With r²SCAN+rVV10, we obtain for tetragonal La5AuSe8 in I-4 an occupied Se 4p band center relative to the valence band maximum of -2.66 eV.

Calculations on cubic MgHfNi4 in F-43m with r²SCAN (remark: metallic, and in good metals electrons carry most of the heat) yield a Wiedemann–Franz estimate of κ_e at T = 300 K of 31 W m-1 K-1, a ratio of bulk modulus to shear modulus of 2.18, a longitudinal wave speed c_L of 5.46 km s⁻¹, a shear sound velocity of 2.91 km s⁻¹, an average sound velocity of 3.25 km s⁻¹, a T_D of 412 K and a minimum lattice thermal conductivity κ_min of 1.1 W m-1 K-1.

Calculations on Li2LaAtO6 in R-3 with r²SCAN shifted to the HSE06 gap yield a direct absorption edge (α = 1 μm⁻¹) of 3.28 eV, a calculated energy difference ΔE (absorption onset minus band gap) of 0.23 eV, a direct absorption edge (α = 10 μm⁻¹) of 3.80 eV, an α_dir(589 nm) of 0.00 per μm and a maximum theoretical PV efficiency for a 0.5-micrometer-thick absorber (direct absorption only) of 2.2 %.

With r²SCAN+rVV10, we obtain for triclinic Tl3PuSb2S6 in P-1 a calculated band gap E_g of 0.69 eV.